{"formula": "GaN", "case": "(10-10)-oriented surface, film thickness 5.6 Å", "xc": "PBE", "surface formation energy [J/m2]": 1.41}
{"formula": "CsCl-type CsI", "sg": "Pm-3m", "case": "(110) surface, 16.5 Å film", "xc": "PET-OMAD-S (machine-learned potential)", "surface formation energy [J/m2]": 0.11}
{"formula": "InSb", "sg": "Pmmn", "case": "(010) surface, 8.8 Å film", "xc": "LDA", "surface formation energy [J/m2]": 0.47}
{"formula": "cubic MoAl12", "sg": "Im-3", "case": "(001)-oriented surface, film thickness 3.8 Å", "xc": "LDA", "remark": "doubtful: it includes the strain energy of another functional's geometry", "surface formation energy [J/m2]": 1.49}
{"formula": "orthorhombic PbSi2Ge3", "sg": "Imm2", "case": "(010)-oriented surface, film thickness 6.1 Å", "xc": "PBEsol", "surface formation energy [J/m2]": 0.98}
{"formula": "orthorhombic Al3P2As", "sg": "Imm2", "case": "(100)-oriented surface, film thickness 5.8 Å", "xc": "LDA", "surface formation energy [J/m2]": 1.07}
{"formula": "hcp Cu", "case": "(10-11)-oriented surface, film thickness 7.9 Å", "xc": "PBEsol", "surface formation energy [J/m2]": 2.08, "experimental value": "Cu (Fm-3m): mean surface energy = 1.67 J/m² (solid-vapour, used for boundary data at 1065 C)"}
{"formula": "trigonal Cu2Al3", "sg": "P-3m1", "case": "(10-10)-oriented surface, film thickness 14.4 Å", "xc": "PBE", "surface formation energy [J/m2]": 1.35}
{"formula": "tetragonal SnSiO4", "sg": "P-421m", "case": "(100)-oriented surface, film thickness 6.8 Å", "xc": "PBEsol+D3(BJ)", "remark": "doubtful: it includes the strain energy of another functional's geometry", "surface formation energy [J/m2]": 1.52}
{"formula": "trigonal HgZnSSe", "sg": "P3m1", "case": "(11-20)-oriented surface, film thickness 10.1 Å", "xc": "SevenNet-l3i5 (machine-learned potential)", "surface formation energy [J/m2]": 0.15}
{"formula": "tetragonal RuIn3", "sg": "P42/mnm", "case": "(001)-oriented surface, film thickness 3.6 Å", "xc": "PBE", "remark": "doubtful: it includes the strain energy of another functional's geometry", "surface formation energy [J/m2]": 1.14}
{"formula": "cubic Al2Ru", "sg": "Fm-3m", "case": "(110)-oriented surface, film thickness 6.1 Å", "xc": "PET-OMat-S (machine-learned potential)", "surface formation energy [J/m2]": 1.37}
{"formula": "orthorhombic MoCoSi", "sg": "Pnma", "case": "(100)-oriented surface, film thickness 9.1 Å", "xc": "PBE", "surface formation energy [J/m2]": 3.08}
{"formula": "tetragonal MgHfN2", "sg": "I-42d", "case": "(110)-oriented surface, film thickness 8.6 Å", "xc": "optB88-vdW", "remark": "doubtful: it includes the strain energy of another functional's geometry", "surface formation energy [J/m2]": 2.04}
{"formula": "orthorhombic In2AlP2Sb", "sg": "Imm2", "case": "(100)-oriented surface, film thickness 6.3 Å", "xc": "PBEsol", "surface formation energy [J/m2]": 0.66}
{"formula": "rhombohedral InAlO3", "sg": "R3c", "case": "(11-20)-oriented surface, film thickness 10.3 Å", "xc": "SevenNet-l3i5 (machine-learned potential)", "surface formation energy [J/m2]": 1.19}
{"formula": "TiTaSi2", "sg": "P-6m2", "case": "(010) surface, 5.8 Å film", "xc": "PBEsol", "surface formation energy [J/m2]": 2.09}
{"formula": "cubic PtSiS", "sg": "P213", "case": "(001)-oriented surface, film thickness 11.7 Å", "xc": "vdW-DF-cx", "remark": "doubtful: it includes the strain energy of another functional's geometry", "surface formation energy [J/m2]": 1.48}
{"formula": "VMo2GeSi5", "sg": "Cm", "case": "(010) surface, 9.0 Å film", "xc": "SevenNet-0 (machine-learned potential)", "surface formation energy [J/m2]": 1.06}
{"formula": "tetragonal Ni2B", "sg": "I4/mcm", "case": "(100)-oriented surface, film thickness 7.5 Å", "xc": "PBEsol", "remark": "doubtful: it includes the strain energy of another functional's geometry", "surface formation energy [J/m2]": 3.15}
{"formula": "trigonal MgSiN2", "sg": "P3m1", "case": "(11-20)-oriented surface, film thickness 9.3 Å", "xc": "PET-OMat-S+D3(BJ) (machine-learned potential)", "surface formation energy [J/m2]": 1.27}
{"formula": "tetragonal Mn2Sb", "sg": "P4/nmm", "case": "(100)-oriented surface, film thickness 3.9 Å", "xc": "PBEsol", "remark": "not the ground state", "surface formation energy [J/m2]": 1.28}
{"formula": "AlBN2", "sg": "P3m1", "case": "(11-20) surface, 8.6 Å film", "xc": "WC", "remark": "doubtful: it includes the strain energy of another functional's geometry", "surface formation energy [J/m2]": 1.01}
{"formula": "rhombohedral AgCoO2", "sg": "R-3m", "case": "(11-20)-oriented surface, film thickness 5.7 Å", "xc": "PET-MAD-S 1.6 (machine-learned potential)", "surface formation energy [J/m2]": 1.69}